First-principles data

When an isolated neutral F–K atom pair (lowest electronic state found, relative to the separate atoms) is calculated with scalar-relativistic ωB97M-V (remark: not checked against measurements), the E_int at R = 0.9 Å is 50.36 eV, the E_int at R = 1 Å is 31.47 eV, the E_int at R = 1.1 Å is 20.23 eV, the E_int at R = 1.2 Å is 12.85 eV, the E_int at R = 1.3 Å is 7.465 eV and the E_int at R = 1.4 Å is 3.395 eV.
When an isolated pair of neutral Te and Ta atoms (lowest electronic state found, relative to the separate atoms) is calculated with scalar-relativistic r2SCAN (remark: not checked against measurements), the E_int at R = 0.9 Å is 458.6 eV and the E_int at R = 1 Å is 293.1 eV.
We ran scalar-relativistic PBE0 on an isolated neutral Be–Re atom pair (lowest electronic state found, relative to the separate atoms) (remark: not checked against measurements; lacks spin-orbit coupling, which matters here) and found that its E_int at R = 0.7 Å is 159.5 eV, its E_int at R = 0.8 Å is 96.01 eV, its E_int at R = 0.9 Å is 58.54 eV, its E_int at R = 1 Å is 36.49 eV, its E_int at R = 1.1 Å is 22.88 eV and its E_int at R = 1.2 Å is 14.43 eV.
We ran scalar-relativistic ωB97M-V on an isolated pair of neutral Sn and Cs atoms (lowest electronic state found, relative to the separate atoms) (remark: not checked against measurements) and found that its E_int at R = 0.35 Å is 9861.9 eV, its E_int at R = 0.4 Å is 6913.5 eV, its E_int at R = 0.45 Å is 4978.2 eV, its E_int at R = 0.5 Å is 3675.9 eV, its E_int at R = 0.6 Å is 2059.5 eV and its E_int at R = 0.7 Å is 1223.9 eV.
We ran scalar-relativistic MP2 on an isolated neutral Mn–Rb atom pair (lowest electronic state found, relative to the separate atoms) (remark: not checked against measurements) and found that its E_int at R = 0.35 Å is 4272.3 eV, its E_int at R = 0.4 Å is 2923.5 eV, its E_int at R = 0.45 Å is 2079.9 eV, its E_int at R = 0.5 Å is 1528.5 eV, its E_int at R = 0.6 Å is 867.0 eV and its E_int at R = 0.7 Å is 513.9 eV.
We ran scalar-relativistic LDA on an isolated neutral Be–Xe atom pair (lowest electronic state found, relative to the separate atoms) (remark: not checked against measurements) and found that its E_int at R = 0.125 Å is 9836.4 eV, its E_int at R = 0.15 Å is 7186.9 eV, its E_int at R = 0.2 Å is 4232.3 eV, its E_int at R = 0.25 Å is 2662.6 eV, its E_int at R = 0.3 Å is 1762.2 eV and its E_int at R = 0.35 Å is 1226.3 eV.
When an isolated neutral Ar–I atom pair (lowest electronic state found, relative to the separate atoms) is calculated with scalar-relativistic PBE0 (remark: not checked against measurements), the E_int at R = 3.25 Å is 0.038 eV and the E_int at R = 3.5 Å is 0.005 eV.
When an isolated neutral Cl–Co atom pair (lowest electronic state found, relative to the separate atoms) is calculated with scalar-relativistic MP2 (remark: not checked against measurements), the E_int at R = 0.5 Å is 880.5 eV, the E_int at R = 0.6 Å is 503.5 eV, the E_int at R = 0.7 Å is 276.0 eV, the E_int at R = 0.8 Å is 153.8 eV, the E_int at R = 0.9 Å is 90.09 eV and the E_int at R = 1 Å is 55.42 eV.